First-principles data

Compound & Symmetry & Functional & Result \\
\hline
tetragonal Al₄PBiSb₂ & P4̄m2, no. 115 & PET-OMat-S (machine-learned potential) & VRH shear modulus G 28.29 GPa; VRH Young's modulus 71.73 GPa; elastic constant C11 95.10 GPa; elastic constant C12 22.39 GPa; elastic constant C13 39.14 GPa; elastic constant C33 72.22 GPa \\
orthorhombic Ti₃Mo₅ & Amm2, no. 38 & PET-OMat-S (machine-learned potential) & VRH shear modulus G 39.27 GPa; VRH Young's modulus 109.8 GPa; isotropic Poisson ratio (VRH) 0.399; polycrystalline longitudinal elastic wave velocity vl 5.356 km s⁻¹; transverse elastic wave velocity in the polycrystal 2.199 km s⁻¹; ΘD (elastic) 294.5 K \\
rhombohedral GaSiP & R3m, no. 160 & DFT (PBEsol) & VRH shear modulus G 55.51 GPa; VRH Young's modulus 137.2 GPa; elastic constant C11 165.9 GPa; elastic constant C12 52.38 GPa; elastic constant C13 36.96 GPa \\
orthorhombic InAlSb₂ & Pmm2, no. 25 & PET-OMAD-S (machine-learned potential) & VRH shear modulus G 23.19 GPa; VRH Young's modulus 59.51 GPa; isotropic Poisson ratio (VRH) 0.283; empirical-model Hv 3.501 GPa; polycrystalline longitudinal elastic wave velocity vl 3.901 km s⁻¹; transverse elastic wave velocity in the polycrystal 2.144 km s⁻¹ \\
triclinic ZnFeP₂O₇ & P1, no. 1 & DFT (PBEsol) & VRH shear modulus G 40.69 GPa; VRH Young's modulus 104.5 GPa; ω_max(Γ) of the simulation cell 1094 cm⁻¹; maximum local spin moment 3.353 μB; isotropic Poisson ratio (VRH) 0.284; polycrystalline longitudinal elastic wave velocity vl 5.829 km s⁻¹ \\
trigonal Hg₂MgSSe₂ & P3m1, no. 156 & PET-MAD-S 1.6 (machine-learned potential) & VRH shear modulus G 15.39 GPa; VRH Young's modulus 41.84 GPa; elastic constant C11 70.00 GPa; elastic constant C12 41.34 GPa; elastic constant C13 34.69 GPa; elastic constant C33 83.39 GPa \\
hexagonal CsAgS & P6₃/mmc, no. 194 & PET-OMAD-S (machine-learned potential) & VRH shear modulus G 19.25 GPa; VRH Young's modulus 48.89 GPa; elastic constant C11 77.17 GPa; elastic constant C12 34.57 GPa; elastic constant C13 15.55 GPa; elastic constant C33 48.61 GPa \\
Au6In & P4/mmm & SevenNet-l3i5 (machine-learned potential) & VRH shear modulus G 10.58 GPa; VRH Young's modulus 30.70 GPa; elastic constant C11 124.2 GPa; elastic constant C12 112.1 GPa; elastic constant C13 94.09 GPa; elastic constant C33 109.5 GPa \\
hexagonal Y₃CuSi₂Al₃ & P6̄2m, no. 189 & PET-OMAD-S (machine-learned potential) & VRH shear modulus G 54.86 GPa; VRH Young's modulus 136.0 GPa; elastic constant C11 140.6 GPa; elastic constant C12 59.78 GPa; elastic constant C13 56.41 GPa; elastic constant C33 158.6 GPa \\
hexagonal Sc₂GeC & P6₃/mmc, no. 194 & MACE-MPA-0 (machine-learned potential) & VRH shear modulus G 67.01 GPa; VRH Young's modulus 163.1 GPa; elastic constant C11 180.4 GPa; elastic constant C12 65.26 GPa; elastic constant C13 40.56 GPa; elastic constant C33 212.2 GPa \\
CaAg3Au2 & Imm2 & PET-OMAD-S (machine-learned potential) & VRH shear modulus G 33.35 GPa; VRH Young's modulus 89.64 GPa; ω_max(Γ) of the simulation cell 243.1 cm⁻¹; mixing energy relative to CaAu₅ and CaAg₅ in the F4̄3m structure -45.70 meV atom⁻¹; isotropic Poisson ratio (VRH) 0.344; polycrystalline longitudinal elastic wave velocity vl 3.580 km s⁻¹ \\
monoclinic La₃Y₂Ta₂O₁₂ & Cm, no. 8 & SevenNet-l3i5 (machine-learned potential) & VRH shear modulus G 54.75 GPa; VRH Young's modulus 145.2 GPa; ω_max(Γ) of the simulation cell 746.5 cm⁻¹; mixing energy relative to La₅Ta₂O₁₂ and Y₅Ta₂O₁₂ in the C2/m structure 17.64 meV atom⁻¹; isotropic Poisson ratio (VRH) 0.326; polycrystalline longitudinal elastic wave velocity vl 5.623 km s⁻¹ \\